Q: What does hybrid DFT (HSE06) give for Ba1 Te4 Y2 (Cmcm, orthorhombic)?
A: The calculated smallest valence-to-conduction band separation at the same k-point is 1.50 eV, the calculated band gap with SOC is 0.80 eV and the calculated lowest direct bandgap including spin-orbit interaction is 1.35 eV.

Task: estimate the DFT (r2SCAN) result for Fe1 Rh1 Ta1 Zn1 (F$\bar{4}$3m, cubic) (remark: With all its spins parallel, the crystal lies 9.1 meV per spin above this order in r2SCAN, which is far less than in the model. So its spins don't follow the model, and none of these values can be relied on).
Answer: avg. spin mag. moment per Fe (own + induced) 1.27 μ_B

Q: What does DFT (r2SCAN) give for Cu1 Ni1 S2 (P$\bar{4}$m2, tetragonal)?
A: The closest Ni–S contact distance is 2.19 Å and the closest Cu–S contact distance is 2.25 Å.

Q: What does r2SCAN+U+rVV10 give for NaTlFe2I8 (C2/m)?
A: The energy offset ΔE to the next same-spin valence band is 0.03 eV.

Task: estimate the DFT (r2SCAN) result for Zr2Ru3Al (P4/mmm).
Answer: real dielectric function ε$_{1}$(633 nm) 13 and imaginary part of the dielectric function at 633 nm 20

Task: estimate the r2SCAN + SOC result for Ag3 Fr1 P2 Rb2 (R$\bar{3}$m, rhombohedral).
Answer: spin-splitting energy ΔE (VB) 0.00 meV, VB spin-splitting coefficient α 0.00 eV Å, conduction band spin-splitting energy 0.00 meV and conduction-band spin-splitting coefficient α 0.00 eV Å

Task: estimate the DFT (r2SCAN) result for ordered Ag$_{3}$In$_{0.8}$Ga$_{0.2}$ (P4/mmm, tetragonal).
Answer: distance between nearest silver atoms 2.86 Å, closest Ag–Ga contact distance 2.86 Å and closest Ag–In contact distance 2.96 Å

Task: estimate the DFT (r2SCAN) result for Rb3SrZn2F9 (P-3m1).
Answer: Rb 4p orbital occupancy per atom 6.0, barycentre of the filled part of the Rb 4p band referenced to the valence band edge E$_{v}$ -8.00 eV, Zn 3d orbital occupancy per atom 10, barycentre of the filled part of the Zn 3d band referenced to the valence band edge E$_{v}$ -2.87 eV, F 2p orbital occupancy per atom 5.8 and barycentre of the filled part of the F 2p band referenced to the valence band edge E$_{v}$ -2.08 eV

Q: What does hybrid DFT (HSE06) give for B1 Ba1 Sc1 Se4 (P2$_{1}$/m, monoclinic)?
A: The calculated smallest valence-to-conduction band separation at the same k-point is 2.04 eV and the calculated band gap with SOC is 1.83 eV.

Task: estimate the r2SCAN+rVV10 result for Br1 Dy1 H1 I1 (R3m, rhombohedral).
Answer: cell volume per atom 24.1 A^3/atom

Q: What does DFT (r2SCAN) give for C6 Hf5 Nb1 (C2/m, monoclinic)?
A: The single-crystal elastic constant C44 is 211 GPa, the single-crystal elastic constant C55 is 210 GPa, the single-crystal elastic constant C66 is 204 GPa, the single-crystal elastic constant C15 is -9.6 GPa, the single-crystal elastic constant C25 is 10.1 GPa and the single-crystal elastic constant C35 is 0.1 GPa.

Task: estimate the DFT (r2SCAN) result for Al1 Co1 Fe7 Nb3 (P3m1, trigonal).
Answer: cell volume per atom 13.3 A^3/atom

Q: What does DFT (r2SCAN) give for Au1 Bi2 Rh1 (P$\bar{3}$m1, trigonal)?
A: The real dielectric function ε$_{1}$(633 nm) is -8.4 and the imaginary part of the dielectric function at 633 nm is 26.

Q: What does r2SCAN+U give for La2 O6 Sc1 Ti1 (P2$_{1}$/c, monoclinic)?
A: The 300 K effective density of valence-band states N$_{V}$ is 9.4e+20 cm⁻³ and the energy offset ΔE to the next same-spin valence band is 0.00 eV.

Task: estimate the r2SCAN+U result for B7 F1 Mn3 O13 (R3c, rhombohedral).
Answer: net magnetization 0.00 Bohr magnetons per atom

Task: estimate the r2SCAN+rVV10 result for Fr1 La1 Se3 Zn1 (Cmcm, orthorhombic).
Answer: barycentre of the filled part of the Se 4p band referenced to the valence band edge E$_{v}$ -1.35 eV

Q: What does DFT (r2SCAN) give for ordered LaMg$_{0.2}$Zn$_{0.8}$ (P4/mmm, tetragonal)?
A: The La 5d orbital occupancy per atom is 2.7, the mean energy of the filled lanthanum 5d states measured from the Fermi level is -1.44 eV, the La 4f orbital occupancy per atom is 0.1, the mean energy of the filled lanthanum 4f states measured from the Fermi level is -0.87 eV, the Zn 3d orbital occupancy per atom is 9.9 and the mean energy of the filled zinc 3d states measured from the Fermi level is -7.15 eV.

Task: estimate the DFT (r2SCAN) result for Fe1 Zn3 Zr2 (R$\bar{3}$m, rhombohedral).
Answer: reflectance at 450 nm 47 %, reflectance at 550 nm 53 %, reflectance at 633 nm 59 % and reflectance at 650 nm 60 %

Task: estimate the DFT (r2SCAN) result for In3 Rh1 Ti4 (P4/mmm, tetragonal).
Answer: formation enthalpy -0.38 eV/atom

Q: What does r2SCAN + SOC give for Ca1 F9 Mg2 Rb3 (P$\bar{3}$m1, trigonal)?
A: The spin-splitting energy ΔE (VB) is 0.00 meV, the VB spin-splitting coefficient α is 0.00 eV Å, the conduction band spin-splitting energy is 0.00 meV and the conduction-band spin-splitting coefficient α is 0.00 eV Å.

Q: What does hybrid DFT (HSE06) give for Pt2 S3 Tl1 (R$\bar{3}$m, rhombohedral)?
A: The calculated band gap E$_{g}$ is 1.53 eV.

Q: What does r2SCAN shifted to the HSE06 gap give for Ac1 F8 K1 Zn2 (I$\bar{4}$, tetragonal)?
A: The direct absorption onset at α = 1 μm⁻¹ is 7.73 eV, the calculated absorption onset energy minus bandgap is 0.14 eV, the direct absorption onset at α = 10 μm⁻¹ is 8.60 eV, the α at 589 nm (direct transitions only) is 0.00 per μm and the ideal solar conversion efficiency of a 0.5 micron thick PV cell without phonon-assisted absorption is 0.0 %.

In experiments on C (P63/mmc), the C11 is 1060 GPa (graphite, velocity of sound), the C12 is 180 GPa (graphite, single crystal, 293 K), the C13 is 15 GPa (graphite, single crystal, 293 K), the C33 is 37.1 GPa (graphite, neutron) and the C44 is 4 GPa (graphite, velocity of sound).
Q: What does r2SCAN+rVV10 give for graphite (C) (P6$_{3}$/mmc, hexagonal)?
A: The single-crystal elastic constant C11 is 1106 GPa, the single-crystal elastic constant C12 is 192 GPa, the single-crystal elastic constant C13 is -4.6 GPa, the single-crystal elastic constant C33 is 41.5 GPa and the single-crystal elastic constant C44 is 4.3 GPa.

Task: estimate the DFT (r2SCAN) result for Zr2Au3 (P4/nmm) (remark: metallic, and in good metals electrons carry most of the heat).
Answer: ratio of bulk modulus to shear modulus 2.76, longitudinal speed of sound 4.09 km/s, transverse speed of sound 2.02 km/s, average acoustic velocity 2.27 km/s, T$_{Debye}$ 253 K and minimum lattice thermal conductivity κ$_{min}$ 0.63 W m⁻¹ K⁻¹

Q: What does r2SCAN+rVV10 give for Cl5 K2 La1 (Pnma, orthorhombic)?
A: The ratio of bulk modulus to shear modulus is 1.76, the longitudinal speed of sound is 3.68 km/s, the transverse speed of sound is 2.09 km/s, the average acoustic velocity is 2.33 km/s, the T$_{Debye}$ is 230 K and the minimum lattice thermal conductivity κ$_{min}$ is 0.48 W m⁻¹ K⁻¹.

Task: estimate the r2SCAN+rVV10 result for Pb1 Rb2 Se4 Zn2 (C2/m, monoclinic).
Answer: electron effective mass m* 0.48 m_e

Q: What does r2SCAN+rVV10 give for Pu1 Rb3 S6 U2 (C2/m, monoclinic)?
A: The average Bader volume of Rb is 27.6 Å^3, the average Bader volume of U is 21.5 Å^3, the average Bader volume of Pu is 21.4 Å^3 and the average Bader volume of S is 32.2 Å^3.

Task: estimate the DFT (r2SCAN) result for ordered Hf$_{0.75}$Zr$_{0.25}$Zn (P4/mmm, tetragonal).
Answer: cell volume per atom 17.8 A^3/atom

Q: What does r2SCAN+rVV10 give for I2 Np1 O8 (P2$_{1}$/c, monoclinic)?
A: The electric field gradient (EFG) V$_{zz}$ at iodine nuclei is -57.8 ×10²¹ V/m², the η of the EFG at I is 0.33, the magnitude of the I quadrupole coupling constant is 961 MHz and the highest nuclear quadrupole resonance frequency of iodine is 282 MHz.

Task: estimate the DFT (r2SCAN) result for MgZrCu (P-62m).
Answer: Zr 4d orbital occupancy per atom 3.4, mean energy of the filled zirconium 4d states measured from the Fermi level -1.55 eV, Cu 3d orbital occupancy per atom 9.7 and mean energy of the filled copper 3d states measured from the Fermi level -3.36 eV

Q: What does DFT (r2SCAN) give for MgZr5Sb3 (P63/mcm)?
A: The cell volume per atom is 21.6 A^3/atom.

Task: estimate the DFT (r2SCAN) result for Ge1 Pt1 Rh1 (F$\bar{4}$3m, cubic).
Answer: calculated band gap E$_{g}$ 0.00 eV